| Compound | Case | Theory | Remark | NQCC C_Q for ²H [MHz] | η$_Q$ |
|---|---|---|---|---|---|
| amorphous InGaZnO$_4$ generated with a cooling rate of 270 K/ps | H atom (of a hydroxyl; nearest O at 0.974 and 2.37 Å; its O has Ga at 1.95 Å (which has 4 O), In at 2.29 Å (6 O)) at interstitial H (charge -1; as a hydroxyl; nearest metals Ga at 2.4 Å, In at 2.5 Å, Zn at 2.6 Å, In at 2.7 Å and Zn at 2.7 Å) | LAK on r²SCAN geometries | such values missed their lab check, which had only other elements; a learned potential made the glass; it may ionize in a larger cell; metals trap two of the electrons, and in HSE06 such forms are almost never as stable as charge +1; includes a lasting rearrangement of the glass | 0.272 | 0.06 |